DFT results

Formula  Case  Theory  Result
wurtzite AlN with Si on 2.08% of the cation sites and C on 2.08% of the anion sites  stress-free, one quasi-random Al47SiCN47 cell  r2SCAN+rVV10  effective coordination number of C 3.8; mean bond length around C 1.881 Å
monoclinic (P21/c) HfO2 with C on 6.25% of the cation sites  stress-free, one quasi-random Hf30C2O64 cell  r2SCAN+rVV10  effective coordination number of C 3.0; mean bond length around C 1.284 Å; effective coordination number of Hf 6.6; mean bond length around Hf 2.123 Å; effective coordination number of O 3.1; mean bond length around O 2.041 Å